Simulation summary

Task: estimate the r2SCAN+U result for Mo2LuFrO8 (#164).
Answer: energy above hull 7 meV/atom, density 4.61 g/cm³ and formation energy with spin-orbit coupling -2.509 eV/atom

Task: estimate the r2SCAN meta-GGA result for YLaO3 (#74).
Answer: energy above hull 53 meV/atom, cohesive energy 7.04 eV/atom and density 5.92 g/cm³